DFT results

r2SCAN+rVV10 with HSE06 band edges run on Cu3TaTe4(110) [P-43m]/K2PtCl4(201) [P4/mmm] finished: valence band offset of Cu3TaTe4 with respect to K2PtCl4 = 2.10 eV, conduction band offset of Cu3TaTe4 with respect to K2PtCl4 = 0.67 eV